Simulation summary

Crystal  Space group  Case  Functional  Remark  Lowest optical phonon at the zone centre (negative if imaginary) [cm⁻¹]
ThRh2  P63/mmc  -  PET-OMat-S (machine-learned potential)  -  64.03
perovskite KNiF₃  No. 221  (001) biaxial strain, ε∥ = +1.6%, ε⊥ = 0  PBEsol  doubtful  129.7
Hf₂MoNb₂N₅  No. 107  -  PET-OMAD-S (machine-learned potential)  -  -85.90
YGa₃  No. 221  10 GPa  PBEsol  -  126.1
Mg₂ZnO₃  No. 139  under uniaxial strain of +1.6% in the [100] direction, other dimensions fixed  SevenNet-0 (machine-learned potential)  -  147.5
In2AlP3  Imm2  -  PBEsol  -  68.34
Ga₄NP₃  No. 115  +6.75% shear, axes [100] and [001]  PET-OMAD-S (machine-learned potential)  -  80.26
GeSi5  P3m1  -  GFN1-xTB (tight binding)  -  72.68
Rb2PtC2  P-3m1  -  PBE  -  35.66
hexagonal perovskite RbNiCl₃  -  -1% equibiaxial strain in (0001)  PET-OMat-S (machine-learned potential)  -  24.52
Al₃GaAs₄  No. 215  (111) biaxial strain, ε∥ = -2.25%, ε⊥ = 0  PBEsol  -  71.42
PbSi₇C₈  No. 156  5 GPa  PET-OMat-S (machine-learned potential)  -  56.93
w-BN  P63mc  +0.75% biaxial strain in the (0001) plane  PBE  -  473.9
BaMgAs  No. 139  -  PBEsol  doubtful: it relaxed to a cell whose proportions differ from the given one's by over 8%  -98.30
Ca₂BiTaO₆  No. 123  -  MACE-MPA-0 (machine-learned potential)  -  -230.8
rock-salt HfC  Fm-3m  -1% uniaxial strain along [001]  PBEsol  -  452.5
Ba₂AgSb  No. 225  +1.5% equibiaxial strain in (001)  PBEsol  -  52.82
NaBaTiBiO6  F-43m  -  MACE-MPA-0 (machine-learned potential)  -  -87.33
romarchite (SnO)  -  -1.6% equibiaxial strain in (001)  PBE+D3(BJ)  -  113.9
TeSe  P3221  +1.6% biaxial strain in the (0001) plane, other dimensions held  LDA  -  43.19
CsLaS₂  No. 166  +2% equibiaxial strain in (0001)  PBEsol  -  54.20
MgCdNF  No. 156  1.5 GPa  LDA  doubtful  70.98
Li6CuGa  P-6m2  -  LDA  -  62.59
Zn2SeTe  P3m1  -  LDA  -  45.23